DFT results

1. Li3HoBr6 (space group C2/m): r²SCAN+rVV10 shear modulus 13 GPa, Young's modulus 33 GPa
2. BOCl (space group Pca21), no spin: r²SCAN+rVV10 density 2.76 g/cm³, cohesive energy 5.36 eV/atom
3. monoclinic Ga2MgN4Si (space group Pc, no. 7): PBE computed least direct gap 2.74 eV
4. orthorhombic Cs2Pd2Se4Te (space group Fmmm, no. 69): r2SCAN net magnetic moment 0.00 μB per atom
5. Ba2SrNb2O8 (space group C2/m): r2SCAN net magnetic moment 0.00 μB per atom
6. rhombohedral Cl3CsMn (space group R-3m, no. 166): r2SCAN density 3.50 g/cm³, energy above competing phases -23 meV/atom, cohesive energy 3.52 eV/atom [expt.: density = 3.49 g/cm³ (Cl3CsMn I (rhombohedral, 9-layer), X-ray density)]
7. tetragonal K3O4P (space group I-42m, no. 121): r2SCAN volume 17.3 Å³ per atom
8. Rb2Ti3F14 (space group P321): r²SCAN+U computed least direct gap 5.47 eV
9. RbCr2F6 (space group Pnma): r²SCAN+U net magnetic moment 0.78 μB per atom
10. KNi2CrO6 (space group P-31m): r²SCAN+rVV10 (remark: the magnetic order is undecided) net magnetic moment 0.30 μB per atom
11. tetragonal LaPRh (space group I41md, no. 109): r2SCAN mismatch between the filled Rh d states and copper's 0.60 eV
12. rhombohedral Ca3O6Te (space group R-3, no. 148): r2SCAN formation energy -2.62 eV per atom
13. monoclinic As2Co3O9Rb2 (space group C2, no. 5): r2SCAN largest atomic moment 2.40 μB, magnetisation 0.00 T, lead of parallel spins over the best other order -24.2 meV per magnetic atom
14. Hg2SnF6 (space group R-3): HSE06 net magnetic moment 0.00 μB per atom
15. trigonal BaF6Hf (space group P-31c, no. 163): HSE06 computed least direct gap 8.94 eV, density 3.74 g/cm³, energy above competing phases 9 meV/atom
16. rhombohedral Cl8Cu2V3 (space group R-3m, no. 166): r²SCAN+rVV10 volume 20.4 Å³ per atom